First-principles data

Task: estimate the HSE06-D3(BJ)//r2SCAN+rVV10 result for the reaction CH3* + H* → CH2* + H2(g) (elimination from an adsorbed fragment; the group's H leaves with the other site's H) at an atom of a step's edge and the lower terrace's nearest (C-CH3 and Si-H) on otherwise H-covered 4H-SiC(0001) with bilayer steps (2.62 nm² cell) (remark: not checked against measurements).
Answer: energy change of reaction, final state = separated products 2.15 eV, pre-desorption reaction energy (to adsorbed products) 2.08 eV and energy cost of desorbing the gaseous product from the surface 0.07 eV

Q: What does rev-vdW-DF2//r2SCAN+rVV10 give for the reaction Bi (second layer) + Si (top layer) → Bi (top layer) + Si (second layer) (direct exchange between the top two layers; the two bonded atoms swap places directly, with no adatom or vacancy to help) on clean Si(001)-2×1, strained by −3.0% in its plane (2.22 nm² cell) (remark: not checked against measurements)?
A: The reaction energy, E(products) − E(reactants) is -1.65 eV.

Q: What does PBE0-D3(BJ) on r2SCAN+rVV10 geometries give for the reaction Si-CH3 + H2O → Si-OH + CH4 of one molecule with one Si-CH3 bond in Si27C18O45H54 supercell representing low-k OSG (SiCOH) with 2 terminal methyls per 3 Si (at one 1.84 Å bond picked for a low product, with the attacked Si bonded to 3 O and 1 C, and the leaving C to 3 H and 1 Si at angles of 107°, 112° and 113° to the bond) (remark: the same calculation in r2SCAN+rVV10 missed its lab check on reaction energies; the glass is a bond-switching model)?
A: The reaction energy ΔE (from the isolated molecule and bare glass, byproduct released as gas, negative if favorable) is -1.23 eV.

Q: What does rev-vdW-DF2//r2SCAN+rVV10 give for the reaction HfI4 → HfI3* + I* at a full inhibitor layer of ethanol (bound by EtOH → C2H5O* + ½ H2; 4.7 per nm²) on Cu (111), bare (1.48 nm² cell) (remark: not checked against measurements; a product has no bond to the surface, and might desorb; includes a rearrangement of the surface; the inhibitors move aside, over an unknown barrier)?
A: The reaction energy with the products still adsorbed, referenced to the separated reactants is -2.28 eV.